When RbClF in I4/mmm is calculated with HSE, the energy of formation is -1.85 eV per atom.
We ran r²SCAN on CdHgC4N4S4 in I-4 and found that its energy of formation is 0.11 eV per atom.
We ran GGA-PBEsol on Sn2GeSe3 in P3m1 and found that its energy of formation is -0.37 eV per atom.
When Rh₃NiGa₂ in Cmmm is calculated with SevenNet-l3i5 (machine-learned potential), the energy of formation is -0.47 eV per atom.
We ran r2SCAN+D3(BJ)-ATM on SrCa₃Te₃S in Amm2 and found that its energy of formation is -2.07 eV per atom.
When In₄NAs₂P in P3m1 is calculated with SCAN+rVV10, the energy of formation is -0.09 eV per atom.
When YFe₂P₂ in I4/mmm is calculated with HSE, the energy of formation is -0.63 eV per atom.
We ran GGA-PBEsol on BaSr₂Ga in P4/mmm and found that its energy of formation is -0.17 eV per atom.
When HfZrPtN in P-6m2 is calculated with MACE-MPA-0 (machine-learned potential), the energy of formation is -1.27 eV per atom.
We ran PET-OMat-S (machine-learned potential) on Ba₂NiCd in R3m and found that its energy of formation is -0.11 eV per atom.
When InGa₂B₂Sb₅ in R3m is calculated with r²SCAN, the energy of formation is 0.20 eV per atom.
When TaNbNi₄Al₆ in I4/mmm is calculated with r²SCAN, the energy of formation is -0.57 eV per atom.